Computed values

crystal & space group & theory & result \\
\hline
Sc₃MgHf₂ & P4/mmm, No. 123 & r2SCAN & per-atom electron population of the occupied Sc(3d) states 1.9; normalized first moment of the occupied Sc 3d projected density of states about EF -1.06 eV; per-atom electron population of the occupied Hf(5d) states 3.2; normalized first moment of the occupied Hf 5d projected density of states about EF -1.13 eV \\
TlPmCdCl6 & P-31c & r²SCAN+rVV10 shifted to the HSE06 gap & no(589 nm) 1.85; refractive index for 589 nm light polarised parallel to the c-axis 1.84 \\
LaNi₂Sn₂ & P2₁/m, No. 11 & r2SCAN & ΔHf -0.58 eV per atom \\
Y₂Sc₅ & C2/m, No. 12 & r2SCAN & NN Y–Sc separation 3.31 Å; shortest Sc–Sc bond length 3.34 Å \\